At the LC-ωPBE-D3(BJ)/SMD//B3LYP-D4 level, the aqueous cleavage of the Si-O bond of SiF3-OAs(OH)2 (a cluster model of arsenic-doped oxide) by HF with H3O⁺ (associative mechanism, 3 additional explicit waters, preformed etchant complex at 1 mol/L) (remark: this method missed its lab check) shows an Int3 adduct free energy vs. free reactants (25 °C) of 5.2 kJ mol⁻¹, a G(TS4) − G(separated reactants) for Si-O cleavage at 25 °C of 24.6 kJ mol⁻¹ and a free energy of the product complex with respect to the isolated reactants at 25 °C of 3.6 kJ mol⁻¹.
At the rev-vdW-DF2 level, OH adsorbed on IrSi(011) with Si termination (axes b < a < c) (simulation cell of 1.57 nm² in the surface plane) (remark: the surface itself rearranges) shows a work function of the adsorbate-covered surface at 10.2 per nm² of 5.03 eV and a Δq<sub>Bader</sub> per adsorbate (mean, negative for electron gain) at 10.2 nm⁻² of -0.76 e.
At the harmonic transition-state theory on r2SCAN+rVV10//rev-vdW-DF2 level, splitting of chemisorbed SiClF<sub>2</sub> into adsorbed SiF<sub>2</sub> and a chlorine adatom on Si-terminated Mo<sub>5</sub>Si<sub>3</sub>(110) (remark: the same calculation in rev-vdW-DF2 missed its lab check on barriers) shows a base-10 logarithm of the forward reaction rate constant in s⁻¹ at 200 °C of 9.3, a base-10 logarithm of the forward reaction rate constant in s⁻¹ at 300 °C of 9.9, a base-10 logarithm of the forward reaction rate constant in s⁻¹ at 400 °C of 10.4 and a common logarithm of the rate constant of the back reaction in s⁻¹ per site, at 300 °C and unit coverages of 4.2.
At the r2SCAN + harmonic transition-state theory level, an O vacancy near the interface of HfO2/SiO2 on Si0.75Ge0.25(001) strained to Si (0.7 Å into the amorphous SiO2 from interface 1, the upper (001) face of Si0.75Ge0.25 against SiO2, total charge 0, reaction: Si-Si + H2 → Si-H + H-Si) (remark: one path at one site in one model; the reactants have a lower arrangement; only H's modes are counted; no tunnelling; not checked against measurements) shows a forward-rate isotope ratio, H over D, at T = 125 °C of 2.6 and a forward-rate isotope ratio, H over D, at T = 400 °C of 2.2.
At the r2SCAN level, the (0001) intrinsic stacking fault with ...ABABCBCB... stacking in hexagonal InN (space group P6<sub>3</sub>mc) (at an electron carrier density n<sub>e</sub> of 2×10^20 cm^-3) shows a dilatation normal to the fault plane of 0.02 Å.
At the r2SCAN level, Mn substituting for Si at the coincidence interface of C54 TiSi2(001) with Si-terminated 3C-SiC(111) (one solute in every 0.59 nm², 3:7 surface cells coincident, 10.7° twist, SiC lattice strained by 1.6% and 1%, axes ordered from a (shortest) to c (longest)) (remark: not checked against measurements; an idealized interface, with no sites tried inside the SiC) shows a ΔE<sub>seg</sub> for the lowest-energy segregation site, bulk TiSi<sub>2</sub> substitutional reference (negative = attractive) of -2.18 eV.
At the r2SCAN+rVV10 with HSE06 band edges level, B<sub>S</sub> in 3R-MoS<sub>2</sub> (site 3a, first coordination shell 3 × Mo, average site–Mo distance 2.40 Å) shows a most positive stable charge state of 0.00 e and a minimum stable charge q<sub>min</sub> of -1 e.
According to r2SCAN+rVV10, the reaction O(surface) + 2 HF(g) → 2 F(surface) + H2O(g) on initially bare anatase TiO2(101), after replacing 5.2 O per nm² by 2 F each (1.16 nm² cell) (remark: not checked against measurements) has a ΔE<sub>r</sub> averaged over coverage from 0 to this value of -1.53 eV and a mean reaction energy between 3.4 nm⁻² and this coverage of -1.51 eV.